Calculations on Sr₃Ge₇Si₅O₂₇ in P1 with HSE06 yield a volume of 12.2 Å³ per atom. Calculations on SiB₂CP₂ in Cmc2₁ with HSE06+D3 yield a volume of 10.9 Å³ per atom. With r2SCAN, we obtain for V₇BiSr₈K₈O₃₂ in P1 a volume of 15.8 Å³ per atom. With r2SCAN, we obtain for Pd₄IrCo₄ in Cmcm a volume of 13.3 Å³ per atom. With r2SCAN, we obtain for InMg₂SbN₄ in Pmn2₁ a volume of 13.9 Å³ per atom. Calculations on Cu₃La₃Sb₄ in I4̄3d with r²SCAN+rVV10 yield a volume of 23.8 Å³ per atom. With r2SCAN, we obtain for AgCu₄Hf in F4̄3m a volume of 13.7 Å³ per atom. With r2SCAN, we obtain for KCuZrTeSe2 in P21/m a volume of 26.7 Å³ per atom.